Computed values

r²SCAN gives the neutral V<sub>Hf</sub> defect (9-fold site) in Hf<sub>2</sub>TaMoSi<sub>2</sub> (space group Pmn2<sub>1</sub>, orthorhombic) (calculated in a cell of 24 atoms) an average nearest-neighbor outward relaxation at the defect site of -0.042 Å and a max. displacement of host atoms of 0.091 Å.
r²SCAN predicts that a neutral C vacancy (site 1 of 4) in Hf3Ta4C7 (space group C2/m) (42-atom cell) has an average nearest-neighbor outward relaxation at the defect site of 0.111 Å and a max. displacement of host atoms of 0.147 Å.
r²SCAN gives the neutral V<sub>Al</sub> defect (next to 2 As and 2 P) in In<sub>2</sub>Al<sub>3</sub>PAs<sub>4</sub> (space group I-4m2, tetragonal) (calculated in a cell of 30 atoms) an average nearest-neighbor outward relaxation at the defect site of -0.064 Å and a max. displacement of host atoms of 0.199 Å.
r²SCAN predicts that the neutral Al<sub>Nb</sub> defect in TiNbCo<sub>5</sub>Al (space group Pmm2, orthorhombic) (calculated in a cell of 32 atoms) (remark: doubtful) has an average nearest-neighbor outward relaxation at the defect site of -0.032 Å and a max. displacement of host atoms of 0.059 Å.
r²SCAN predicts that the neutral Ga<sub>In</sub> defect in ordered In<sub>0.25</sub>Ga<sub>0.75</sub>Sb (space group P3m1, trigonal) (calculated in a cell of 32 atoms) has an average nearest-neighbor outward relaxation at the defect site of -0.118 Å and a max. displacement of host atoms of 0.145 Å.
r²SCAN predicts that the neutral V<sub>As</sub> defect in Ba<sub>5</sub>As<sub>2</sub> (space group P-1, triclinic) (calculated in a cell of 28 atoms) has an average nearest-neighbor outward relaxation at the defect site of 0.131 Å and a max. displacement of host atoms of 0.262 Å.
r2SCAN+D3(BJ) gives the neutral Sb<sub>S</sub> defect in SbSBr (space group Pnma, orthorhombic) (calculated in a cell of 24 atoms) an average nearest-neighbor outward relaxation at the defect site of 0.057 Å and a max. displacement of host atoms of 0.228 Å.
r²SCAN predicts that a neutral Ga vacancy (5-fold site) in BaPt2Ga2 (space group P4/nmm) (30-atom cell) has an average nearest-neighbor outward relaxation at the defect site of -0.025 Å and a max. displacement of host atoms of 0.531 Å.